DFT results

formula, symmetry, case, theory, remark, result
triclinic Hf2AgCu3S4Se2, #1, -, PBEsol, -, hole conductivity effective mass (directional harmonic mean) 0.693 m_e
tetragonal ordered Hf0.5Zr0.25Ti0.25O2, #111, -1% biaxial strain in the (001) plane, PBEsol, doubtful, hole conductivity effective mass (directional harmonic mean) 2.348 m_e
monoclinic ZrHfSeO5, #6, -0.5% uniaxial strain along [010], rev-vdW-DF2, doubtful, hole conductivity effective mass (directional harmonic mean) 0.584 m_e
triclinic C14H14Cl2HgN2O, #2, at 3 GPa, vdW-DF3-opt1, -, hole conductivity effective mass (directional harmonic mean) 3.828 m_e
monoclinic Sr3N2, #12, -3% uniaxial strain along [100], r2SCAN, -, hole conductivity effective mass (directional harmonic mean) 1.487 m_e; strain-induced change in total energy 2.430 meV atom⁻¹; applied uniaxial stress (σ > 0 for tension) -1.224 GPa
triclinic C6H8B2O4, #2, -, r2SCAN+D3(BJ), doubtful, hole conductivity effective mass (directional harmonic mean) 1.518 m_e
orthorhombic Ag2MgCaCs2S4, #21, -, PBEsol, -, hole conductivity effective mass (directional harmonic mean) 0.705 m_e; median optical excitation energy 5.522 eV
orthorhombic GaInS3, #36, +0.5% uniaxial strain along [001], r2SCAN+D3(BJ), -, hole conductivity effective mass (directional harmonic mean) 0.804 m_e; strain-induced change in total energy 0.193 meV atom⁻¹; applied uniaxial stress (σ > 0 for tension) 0.610 GPa
SrCrO4, Pnma, -, PBEsol, doubtful, hole conductivity effective mass (directional harmonic mean) 2.288 m_e
trigonal ordered Al0.5In0.5SiO3, #149, -, r2SCAN+D3(BJ), -, hole conductivity effective mass (directional harmonic mean) 3.992 m_e
monoclinic Pt2SnO6, #12, -, rev-vdW-DF2, doubtful, hole conductivity effective mass (directional harmonic mean) 2.177 m_e
monoclinic SiF4, #15, -, LDA, doubtful, hole conductivity effective mass (directional harmonic mean) 5.138 m_e
rhombohedral Al4HgAs4Se, #160, on the lattice of HgGa4As4Se, SCAN, -, hole conductivity effective mass (directional harmonic mean) 0.323 m_e
tetragonal ordered MgTiIrIn0.5Al0.5, #115, -0.5% biaxial strain in the (001) plane, r2SCAN, -, hole conductivity effective mass (directional harmonic mean) 0.664 m_e; median optical excitation energy 2.672 eV; strain-induced change in total energy 0.376 meV atom⁻¹; mean in-plane stress σ_∥ (positive = tensile) -0.689 GPa
NaLiB2C2, P-6m2, -, MS2, -, hole conductivity effective mass (directional harmonic mean) 1.345 m_e
octafluoronaphthalene (C10F8), -, +1.6% uniaxial strain along [010], HISS, doubtful, hole conductivity effective mass (directional harmonic mean) 8.364 m_e